With RPBE, we obtain for a 5-atom Nb cluster on bare CoSi2(111), ending in a Si-Co-Si trilayer (unreacted with the surface) (remark: the same calculation in r2SCAN+rVV10 missed its lab check; a larger cell may hold a lower, longer shape; rests on an intact structure that is metastable against reacting with the surface; the flat form isn't level) a relative energy of the upright or heaped isomer with respect to the flat-lying isomer of -0.18 eV.
With r2SCAN, we obtain for a freestanding 1.21 nm (010) film of palladium monosilicide (Pnma) (7 atomic layers) (remark: this method missed its lab check on elements' work functions) an electron work function of 4.71 eV.